[DFT-HSE06] In2Ga2AlAs5 (I-4m2) (remark: doubtful: it includes the strain energy of another functional's geometry): formation energy = -0.44 eV per atom
[DFT-PBEsol] monoclinic P1 S1 Sc2 (C2/m, No. 12): volume = 17.6 Å³ per atom
[DFT (LDA)] HfZrTiTe5S (P1): density of states within about 0.4 eV of the Fermi level = 0.432 states/eV per atom
[DFT-HSE06] hexagonal O1 Zr3 (P6322, No. 182): calculated band gap = 0.00 eV
[WC] FeAl2Si (P63/mmc): density of states within about 0.2 eV of the Fermi level = 0.358 states/eV per atom
[PET-OMat-S (machine-learned potential)] Mg2HgBN3 (P63/mmc): volume = 14.4 Å³ per atom
[GFN1-xTB (tight binding)] rhombohedral Ge3 Si11 (R3m, No. 160), +2.4% [1-100] uniaxial strain: calculated smallest direct gap = 0.929 eV
[DFT-PBEsol] monoclinic Mg5 Ni1 O6 (C2/m, No. 12): net magnetic moment = 0.17 μB per atom